Calculated properties

With HISS+SOC, we obtain for a two-dimensional crystal of monoclinic PdTeO₃ [#11] (thickness 1 layer) a theoretical lowest direct bandgap of 4.040 eV and a directionally averaged hole effective mass (harmonic mean) of 1.510 m0.
Calculations on a substitutional Cu impurity at the Co site in cubic Mn₂CoAl [#216] (Cu doping level: 12.5%) with HSE yield a theoretical ε(lowest unoccupied) − ε(highest occupied) of 0.000 eV, a net spin magnetisation per cell of 66 Bohr magnetons and a largest on-site spin moment of 3.832 Bohr magnetons.
Calculations on a (100) slab of tetragonal CaNiSi₃ [#107] (film thickness 8.1 Å) with HSE12s yield a density of states within about 0.2 eV of the Fermi energy of 0.293 states/eV per atom.
With PET-OMat-S (machine-learned potential), we obtain for rhombohedral Mn₆Si₃Ge [#160] a modulus of rigidity (Hill average) of 80.82 GPa, a Hill-averaged Young's modulus of 204.9 GPa, a max. Γ phonon freq. (computed cell) of 390.1 cm⁻¹, an enthalpy of mixing ΔH_mix from the R3̄m end members Mn₃Ge₂ and Mn₃Si₂ of -0.654 meV atom⁻¹, a Poisson's ratio (Hill) of 0.268 and a polycrystalline P-wave velocity of 6.421 km/s.
Calculations on a substitutional Ga impurity at the In site in tetragonal Ag₃In [#139] (Ga doping level: 20%) with DFT-LDA (remark: doubtful: the k-mesh, or the interpolation on it, may be too coarse) yield a density of states within about 0.4 eV of the Fermi energy of 0.284 states/eV per atom.
Calculations on monoclinic Pd₂Au₃CuSn₆ [#12] with GGA-PBEsol yield a cell volume per atom of 20.7 Å^3/atom.
With HISS, we obtain for a substitutional Nb impurity at the Ti site (site 4 of 4) in tetragonal Ti₈CN₄ [#115] (1 out of 16) a density of states within about 0.4 eV of the Fermi energy of 0.341 states/eV per atom.
Calculations on the (110) surface of MgMnAu2 [P4/mmm] (11.3 Å film) with r²SCAN yield a specific surface energy of 0.99 J m⁻².